Computed values

| formula | case | theory | remark | substituent–host nearest-neighbor distance in the film [angstrom] |
|---|---|---|---|---|
| LiI | (001) film, about 15 Å thick, with Cu for the outermost Li | GGA-PBEsol | doubtful | 2.566 |
| Ge4H | nanosheet, F substitution at the outermost H sites | GGA-PBE | doubtful | 1.753 |
| WMo | (010) film, about 9 Å thick ({110} on the underlying cubic axes), with Ta for the outermost Mo | GGA-PBEsol | doubtful: the result may have an error that comes from the set-up or the analysis | 2.725 |
| TaV4 | thin (110)-oriented layer, slab thickness ca. 8 Å, Miller indices {321} in the underlying cubic lattice, Nb substitution at the outermost V positions | GGA-PBE | doubtful | 2.464 |